Formula & Symmetry & Case & Functional & Average nearest-neighbor distance ⟨d$_{NN}$⟩ [Å] & Mean Ni-site bond distance (CN = 4) [Å] \\
\hline
orthorhombic Cs$_2$NiBi$_2$ & Cmcm & on the lattice of Cs2PdBi2 & DFT-HSE06 & 3.054 & 2.645 \\